a Wulff-shaped particle of zinc blende (F-43m) ZnO (with water at a chemical potential of -1.5 eV from a free molecule's energy at 0 K, from bulk and surface energies alone) was studied in r2SCAN+rVV10 (remark: this method missed its lab check; rough under about 2 nm), where its equivalent sphere diameter below which it is more stable than the wurtzite (P63mc) phase (at that phase's density) equals 1.2 nm.